Computed values

the reaction Al(CH3)3* → Al(CH3)2* + CH3* on Al/Co-terminated CoAl(110) precovered with 6.6 CO per nm², 0.91 nm² cell / harmonic transition-state theory on r²SCAN+rVV10//rev-vdW-DF2 (remark: the same calculation in rev-vdW-DF2 missed its lab check on clean surfaces' barriers; the layer rearranges into a higher form than its reference, and a lower one may exist; no saddle, as the path falls straight to the products; the slab's lower magnetic state isn't used; DFT didn't follow the whole path) / log10 of the site-normalized backward rate constant in s⁻¹ at unit coverages, 300 °C 2.0 / log10 of the probability of reaction per impinging gas molecule at 300 °C, provided the layer does not block it 0.0
SiH3CH3(ads) → SiH2CH3(ads) + H(ads) on NbSi2(10-12) (Si termination, Si precoverage 13.7 nm⁻²), 1.53 nm² cell / rev-vdW-DF2 (remark: this method missed its lab check on clean surfaces' barriers; the layer has a lower arrangement that the search missed; it binds differently on the clean surface) / ETS(covered) − ETS(clean), both relative to the gas phase 1.10 eV
hydroxylated m-ZrO2(-111) (4.5 bridging OH nm⁻²), reaction O-Zr(NMe2)3* → O-ZrH(NMe2)2* + MeN=CH2 (β-hydride elimination; following O-H* + Zr(NMe2)4 → O-Zr(NMe2)3* + HNMe2; the grafted Zr is bonded to two O of the surface), 1.33 nm² cell / RPBE//r²SCAN+rVV10 (remark: not checked against measurements) / reaction energy to the separated products 1.86 eV / ΔE_rxn to the separated products at the best site found 1.05 eV / E_adsorbed products − E_reactants, before desorption 1.81 eV / energy change on desorption of the product molecule (adsorbed → gas) 0.05 eV
Mo(PhEt)2 adsorbed on Mo(321) precovered with 9.0 NH per nm², 1.67 nm² cell, PhEt: ethylbenzene / optB88-vdW//rev-vdW-DF2 (remark: the same calculation in rev-vdW-DF2 missed its lab check on clean surfaces; an adsorbate's ring lies on the surface, and has nearly left its metal; the search may have missed a lower arrangement of the layer; it binds differently on the clean surface) / change in E_ads with respect to the pristine surface (positive = less strongly bound) 4.64 eV
a (111) superlattice of rock-salt SrO and BaO, 2 and 2 cation planes in turn, stress-free, space group R-3m / DD-PBE0 on r²SCAN+rVV10 geometries (remark: not checked against measurements) / theoretical bandgap energy 4.50 eV
Si40O40N18C10H14 model of amorphous SiOCN with 11 at.% hydrogen, reaction Si-C + H2S → Si-SH + H-C of one molecule with one Si-C bond, at one 1.98 Å bond picked for a low transition state and for a low product, with the attacked Si bonded to 2 O, 1 N and 1 C, and the leaving C to 2 H and 2 Si at angles of 97°, 109° and 140° to the bond, at the transition state / r²SCAN+rVV10 (remark: the glass is a bond-switching model) / Bader charge on Si at the site of attack 2.92 e / leaving C Bader charge -1.17 e / q_Bader(S of the molecule) -0.33 e / Bader charge of the transferred hydrogen 0.28 e
gaseous AlCl2(NEtMe), name: dichloro(ethylmethylamido)aluminium / G0W0@ωB97X-D3(BJ)//ωB97X-D3(BJ) / vertical ionization energy from occupied level 1 (counted from the HOMO, degenerate levels as one) 9.1 eV
wurtzite AlN doped with O (6.25% of anion sites), charge-compensated by cation vacancies (2.08% of cation sites), (0001) film at +2% biaxial strain, Al47N45O3 cell, lowest unconstrained path found for polarization reversal in 48 formula units / HSE06 on r²SCAN+rVV10 geometries / theoretical bandgap energy (at the transition state) 4.64 eV
H_i defect in amorphous In-W-Zn oxide, cation ratio In:W:Zn = 3:1:2, 155-atom sample no. 5 / r²SCAN (remark: a learned potential made the glass; not checked against measurements) / all-O-site mean energy relative to the global minimum found, q = +1 0.85 eV / SD of the energy over all O sites, q = +1 0.37 eV
w-AlN, point defect P_N, net spin 1 μB at charge +3 and 0 μB at charge +2 / HISS (remark: the same atoms are lower as another defect; this method missed its lab check) / triple donor level (+2/+3) above Ev 0.66 eV / triple donor level (+2/+3) below Ec 5.95 eV
diamond cubic Si, Zn_Si–Pt_Si center, in its lowest form at each charge / HSE06 / relaxation volume in charge state 0 -1.9 Å3 / strain derivative of the formation energy in charge state 0 under tensile biaxial strain in the (001) plane 15 meV/% / lowest slope of formation energy vs. tensile strain among defect orientations, uniaxial stress along [110], charge 0 -12 meV/% / dE_f/dε for uniaxial stress ∥ [110] (ε > 0 in tension, q = 0, max. over orientations) 27 meV/%
gas-phase reaction of Mo(CO)5 with HBr giving the oxidative-addition product MoHBr(CO)5 / ωB97X-D3(BJ) (remark: the path may end in a higher isomer of the product) / Br···H distance for the cleaved bond in the product 4.11 Å / Mayer bond index for the cleaved Br-H bond in the product 0.00 / length of the newly formed Mo–Br bond in the product 2.60 Å / Mayer bond index for the Mo-Br bond formed in the product 0.95 / length of the newly formed Mo–H bond in the product 1.70 Å / Mayer bond index for the Mo-H bond formed in the product 0.70
α-cristobalite SiO2(101) with a single-silanol density of 4.9 nm⁻², reaction O-BCl2* + H2O2 → O-BCl(OOH)* + HCl (co-reactant's ligand exchange; following O-H* + BCl3 → O-BCl2* + HCl; the grafted B is bonded to one O of the surface), 1.63 nm² cell / HSE06-D3(BJ)//r²SCAN+rVV10 / theoretical band gap of the thin slab before the reaction step (surface states included) 7.48 eV / slab HOMO energy vs. vacuum before reaction -8.95 eV / pre-reaction slab LUMO (vs. vacuum) -1.47 eV / theoretical E_LUMO − E_HOMO of the thin slab in the TS configuration (surface states counted) 6.62 eV / theoretical E_LUMO − E_HOMO of the thin slab after the step (surface states counted, any volatile product removed) 6.78 eV / E_HOMO (slab, vs. vacuum, after reaction, any gas product removed) -8.36 eV
bare Ge(100), with buckled dimers (p(2×2)), C atom (in C2H6Al; bonded to 3 H and Al; one of 2 alike) of the adsorbed product of the step AlMe3 → AlMe2* + Me*, coverage 0.78 per nm² / r²SCAN ΔSCF on r²SCAN+rVV10 geometries (remark: not checked against measurements; the product may have lower forms) / C 1s photoelectron binding-energy shift ΔEb, taking C bonded to 3 H and Al in gaseous (CH3)3Al as zero -1.70 eV / initial-state contribution to ΔEB(C 1s), referenced to the C site with one Al and 3 H neighbors in Al(CH3)3(g) 0.30 eV / screening (final-state) component of the C 1s XPS shift relative to C bonded to 3 H and Al in free Al(CH3)3 molecules -2.00 eV
GaF3(01-12) with a single GaF3 unit added, ligand transfer F* + Hacac → acac* + HF, which hands acac to the added Ga atom (originally bonded to 6 F), 2.01 nm² cell / transition-state theory on RPBE//r²SCAN+rVV10 (remark: r2SCAN+rVV10 missed its lab check on barriers; a bond has opened before the start, over an unknown barrier; a higher saddle may lie on the way; the barrier may be largely the molecule's release from another site) / log10 of the surface reaction rate constant in s⁻¹ at 150 °C, from the adsorbed state 3.9 / log10 of the surface reaction rate constant in s⁻¹ at 250 °C, from the adsorbed state 5.6 / log10 of the surface reaction rate constant in s⁻¹ at 350 °C, from the adsorbed state 6.8
O vacancy with added H and F near the interface of Al2O3 on GaN(0001), 0.8 Å into the amorphous Al2O3 from interface 1, the Ga face, (0001), of GaN against Al2O3 / HSE06 (remark: one site in one model; this method missed its lab check) / thermodynamic charge transition level ε(+2/0) referenced to the GaN valence band maximum 2.38 eV
the gas-phase ligand exchange Ni(tmeda)Cl2 + SiH(CH3)3 → NiH(tmeda)Cl + SiCl(CH3)3, tmeda: tetramethylethylenediamine / PW6B95-D3(BJ)//ωB97X-D3(BJ) (remark: not checked against measurements) / enthalpy of activation at 298 K (triplet pathway, from separated reactants) 75.2 kJ mol⁻¹
ZnGaInO4 (space group P2/m, monoclinic), W_In–Hf_In center, with its cations ordered, on the In site with 6 O neighbours at a mean 2.19 Å and the In site with 6 O neighbours at a mean 2.19 Å, net spin 1 μB at charge +3 and 2 μB at charge +2, in a metastable form at charge +2 / r²SCAN (remark: the pair isn't bound at some charges; such barriers missed their lab check, and real ones can be far lower) / hole capture barrier Eb (classical, CCD, initial charge state q = +2) 0.30 eV
(2×2)-O_fcc/Ir(111) at θ_O = 0.25, surface O atom (bonded to Ir, and to Si of the adsorbate; 0.8 Å above the adsorbate-free surface's top heavy atom) beside reacted SiMe2Cl2 (split into C2H6ClSi (on Ir and O) and Cl (on Ir)), coverage 0.98 per nm² / r²SCAN+rVV10 (remark: other products may be lower) / O-Ir bond distance 2.01 Å / O–Si(ads) bond length 1.60 Å
O_i defect in amorphous In-Ga-Zn oxide, cation ratio In:Ga:Zn = 1:2:1, at a site where it rests at charge 0 as a peroxide ion, with O bonded to Ga at 1.93 Å, Zn at 1.99 Å, and O bonded to Ga at 1.84 Å, Fermi level at the conduction band minimum, against ½O2 / HSE06 (relaxed in HSE06) (remark: a learned potential made the glass; not checked against measurements, and a related check on crystals missed; one site in one model) / formation energy in charge state 0 0.82 eV / formation energy in charge state -1 -0.02 eV / formation energy in charge state -2 -1.56 eV
planar-constrained hexagonal h-AlN with 16.7% of the cations replaced by In and 16.7% by La, stress-free, one quasi-random Al32In8La8N48 cell / LDA (remark: not checked against measurements) / E − Ewz 294.0 meV per formula unit
polar orthorhombic (Pca21) HfO2 with La on 6.25% of the cation sites and Ta on 6.25% of the cation sites, clamped to the polar phase's (001) plane at 0% biaxial strain, in its own lowest orientation, one quasi-random Hf28La2Ta2O64 cell / PBEsol (remark: not checked against measurements) / total energy relative to the ferroelectric orthorhombic (Pca2_1) film 0.0 meV per formula unit
antipolar o-HfO2 (Pbca) doped with 6.25 cat.% Al and with H on 3.12% of the anion sites, stress-free, one quasi-random Hf30Al2O62H2 cell / LDA (remark: not checked against measurements) / shortest cell edge in the pseudocubic setting 4.930 Å / pseudocubic lattice parameter bpc, with apc ≤ bpc ≤ cpc 4.966 Å / longest pseudocubic axis 5.145 Å
pristine tungsten (110) substrate, Cl atom (bonded to 3 W of the surface; one of 2 alike) of reacted SOCl2 (split into S (on W), O (on W) and 2 × Cl (on W)), coverage 0.88 per nm² / PBEsol ΔSCF on r²SCAN+rVV10 geometries (remark: not checked against measurements; other products may be lower) / Cl 2p3/2 BE shift (after adding the work function of the surface without adsorbates, reference: Cl attached to S in SOCl2 vapor) -1.83 eV
β-Si3N4(0001) with 6.0 NH2 and 6.0 NH per nm², etch step (*N)SiF3 + HF(g) + HF(g) → *NH + HF(g) + SiF4(g) (HF breaking the last Si-N back bond, with a second HF as the proton's relay; once the site has reacted with 2 HF; the site also has a dative bond), 1.50 nm² cell / ωB97M-V//r²SCAN+rVV10 (remark: not checked against measurements; a proton is already shared or passed in the adsorbed state; other bonds change too; the reference surface relaxed to a lower form) / total binding energy of the two co-adsorbed molecules before reaction (negative if bound) -1.50 eV
reaction Rh(Me-amd)(CO)2* → Rh(CH3NC(CH3)NCH2)(CO)2* + H* on Rh(111) precovered with 6.4 CH3 per nm², 1.57 nm² cell, Me-amd: N,N'-dimethylacetamidinate / rev-vdW-DF2 / dTS(C-H), breaking bond 1.56 Å / absolute value of the transition-state imaginary frequency, frozen slab 858 cm⁻¹ / net charge on the adsorbate at the saddle point (Bader partitioning) -0.32 e / ZPE difference between transition state and initial state -0.20 eV
cubic BN (F-43m) with C/(C+N) = 3.12% (2.7×10²¹ cm⁻³), periodic array of neutral dopants, at the undoped r2SCAN lattice, site symmetry -43m, no spin-orbit coupling / TASK on r²SCAN geometries (remark: the same calculation in HSE06 missed its lab check; another form is close in energy, and other methods may prefer it) / theoretical band gap change of the undoped host at the same hole concentration in a jellium background 0.058 eV / optical effective mass of the undoped host with the same number of holes in a jellium background 0.697 m_0 / unscreened plasma energy of the undoped host at the same hole concentration with a jellium background 2.29 eV
reaction Pt(CH3)3(Cp)* → Pt(CH3)3* + (Cp)* on Pt(111) / RPBE//rev-vdW-DF2 (remark: only an estimate, as no saddle converged) / apparent activation energy relative to the gas-phase reactant 1.17 eV
solid Cr(C4H6)(CO)4 (C4H6 has SMILES C=CC=C), molecular crystal, space group P-1, 2 formula units per primitive cell / r²SCAN-D4//rev-vdW-DF2 (remark: the same calculation in rev-vdW-DF2 missed its lab check on differences between like compounds) / static energy of sublimation ΔE_sub, phonons and molecular vibrations excluded 84.2 kJ mol⁻¹ / enthalpy change on sublimation at 298 K 78.6 kJ mol⁻¹ / DFT-D4 dispersion term in the electronic sublimation energy 46.8 kJ mol⁻¹
atomic H on the Mo/Si-terminated tetragonal MoSi2(110) surface, the most weakly bound atom of an adsorbed layer of 9.3 H atoms/nm² (5 per cell), with the others left on the surface, most stable site / rev-vdW-DF2 (remark: metastable, as a structure with two adatoms bonded lies lower) / height of the hydrogen atom over the uppermost atoms of the pristine surface 1.19 Å / shortest H–Si distance 1.79 Å / shortest H–Mo distance 1.82 Å / interatomic distance between H and the closest other H 2.05 Å / d(H–H) to the nearest other atom of the adlayer 2.05 Å / Bader charge on H -0.43 e
hexagonal La2O3 (space group P-3m1), Bi on La's site, charge +1, spin 1/2, about C3v symmetry, nucleus: La with 7 O at 2.38 to 2.75 Å, 5.32 Å from the atom with the most spin, mean of 3 alike / r²SCAN on HSE06 geometries (remark: this charge is never the stable one) / Voronoi spin population of the atom 0.003 electrons
a-GaZnO (Ga:Zn = 2:1), O atom (bonded to 3 Ga; 2.62 Å from the defect) at an O vacancy holding one H (charge -1; as H on metal; the missing O was bonded to 3 Ga; nearest metals Ga at 1.2 Å, Ga at 1.8 Å, Ga at 2.8 Å, Ga at 2.9 Å and Zn at 3.5 Å) / r²SCAN (remark: such values missed their lab check; a learned potential made the glass; metals trap two of the electrons) / oxygen-17 quadrupolar coupling C_Q 5.17 MHz / EFG asymmetry parameter η 0.31